First-principles data

Al2AsP (space group Pmmm), 3 + 3 superlattice; DFT-PBE; mean nearest-neighbour (NN) distance of arsenic for a coordination number of 6: 2.641 Å